- lanthanum- and yttrium-doped Pca2_1 ZrO₂ with the two dopants on 3.12% and 3.12% of the cation sites respectively and 1.56% of the O sites vacant for charge compensation, σ = 0, single SQS configuration, Zr₃₀LaYO₆₃: r2SCAN+rVV10 (remark: not checked against measurements) average high-frequency dielectric constant ε∞ 5.00
- one W atom on free-standing monolayer 1H-MoSe2 with one Se vacancy in the upper face: RPBE on r2SCAN+rVV10 geometries (remark: the same calculation in r2SCAN+rVV10 missed its lab check; a lower state that displaces an atom of the sheet isn't counted) E_bind at the most favourable binding site, free-atom reference, positive when bound 4.21 eV, energy relative to an adatom on the pristine sheet at its deepest site -3.23 eV
- Ga-doped anatase TiO₂ with 2 Ga substituting for Ti and 1 oxygen vacancy per 16 formula units, lowest-energy configuration found, relaxed to zero stress, space group P2/m, parent anatase axes with a ≤ b, single domain at 0 K and constant strain: r2SCAN+rVV10 with PBEsol's Born charges and ε∞ (remark: this method missed its lab check; its symmetry isn't settled) large-signal permittivity along b over ±1 MV/cm 51.3, P(1 MV/cm) − P(0) along b 4.45 μC/cm², stored energy density U under an electric field of 1 MV/cm along b 2.21 J/cm³
- Cu2Cd Laves phase (P63/mmc), (0001) top surface, current along [11-20], single crystal with fully diffuse surfaces: r2SCAN + a Boltzmann size-effect model (remark: not checked against measurements; its bulk resistivity comes from a calculation that missed its lab check) ρ(295 K) of a square wire, w = h = 5 nm 18.5 μΩ cm, ρ(295 K) of a square wire, w = h = 10 nm 12.7 μΩ cm, ρ(295 K) of a square wire, w = h = 20 nm 9.63 μΩ cm
- initially bare Mo(110), after adsorbing 1.2 S per nm², reaction 1/2 S2(g) → S(surface), 0.84 nm² cell: RPBE//r2SCAN+rVV10 (remark: r2SCAN+rVV10 missed its lab check) mean reaction energy between zero coverage and this coverage -3.28 eV
- bcc Mo(110) / AlAu2-terminated P21/m AuAl(101) junction, from bottom to top, interface supercell of 13:3 surface cells, strain no more than 1.7%, close-packed rows 6° off those of the crystal before: DFT (r2SCAN) (remark: an idealized interface; a lower structure may exist) interface interlayer spacing, Mo below, AuAl above 2.36 Å, shortest Mo-Al distance between the lower Mo and the upper AuAl 2.71 Å, shortest Mo-Au distance between the lower Mo and the upper AuAl 2.69 Å
- Ba-substituted polar orthorhombic HfO₂ with Ba on 3.12% of cation sites and 1.56% of the O sites vacant to compensate it, σ = 0, single SQS configuration, Hf₃₁BaO₆₃: r2SCAN+rVV10 mean net Bader charge of Ba 1.52 e, mean net Bader charge of Hf 2.73 e, mean net Bader charge of O -1.36 e
- trimethyl(pyrrolidino)silane adsorbed on hydroxylated monoclinic ZrO2(-111), with 4.5 bridging OH per nm², molecularly adsorbed at 0.75 per nm²: rev-vdW-DF2//r2SCAN+rVV10 (remark: not checked against measurements) adsorption energy (negative if bound) -0.87 eV
- reaction Co(Cp)* → Co* + (Cp)* on Co(0001): r2SCAN+rVV10//rev-vdW-DF2 (remark: this method puts whole depositions too far uphill) reaction energy relative to isolated adsorbed species, without coadsorbate interactions 0.10 eV
- diamond cubic Si (Fd3̄m, cubic), substitutional N dopant adjacent to a substitutional C dopant, charge 0, spin 1/2, about C3v symmetry, nucleus: N with 3 Si at 1.83 Å, part of the defect, 3.56 Å from the atom with the most spin: r2SCAN on HSE06 geometries (remark: sensitive to the k-mesh) quadrupolar coupling constant CQ for nitrogen-14 -3.23 MHz, net unpaired spin inside the atomic Voronoi polyhedron 0.008 electrons
- HfO2 on GaN(0001), model's 39 O atoms bonded to three Hf in the amorphous HfO2 in a stack: PBEsol on HSE06 geometries (remark: atoms' shifts narrowly missed their lab check; one small model of the interface) mean initial-state O 1s binding energy shift relative to the average in the amorphous HfO₂ interior -0.06 eV, lowest initial-state contribution to the oxygen 1s chemical shift from the mean peak position inside the amorphous HfO₂ -0.63 eV, max. initial-state O 1s BE shift (vs. mean BE inside the a-HfO₂) 0.48 eV
- the reaction Al(CH3)(Cp)* → Al(CH3)* + (Cp)* on Al-terminated RuAl(100): harmonic transition-state theory on rev-vdW-DF2 (remark: this method missed its lab check on barriers) log10 of the rate constant of the forward reaction in s⁻¹ at 200 °C 8.1, log10 of the rate constant of the forward reaction in s⁻¹ at 300 °C 9.2, log10 of the rate constant of the forward reaction in s⁻¹ at 400 °C 9.9, log10(k_rev/s⁻¹) at 300 °C, per site at unit coverages 10.9